DFT results

| crystal | symmetry | functional | mean atomic volume [Å^3/atom] |
|---|---|---|---|
| Sr<sub>3</sub>PBi | P-6m2, hexagonal | PBE+D3(BJ) | 41.8 |